First-principles data

tetragonal ordered Mg₀.₅Zn₀.₅Se (space group P4̄m2), point defect Pb_Mg, atomically ordered alloy | HSE | distance from the Pb atom to its nearest neighbour, Se (charge +2) 2.63 Å | displacement of the Pb atom from the lattice site (charge +2) 0.01 Å | distance from the Pb atom to its nearest neighbour, Se (charge 0) 2.85 Å | displacement of the Pb atom from the lattice site (charge 0) 0.02 Å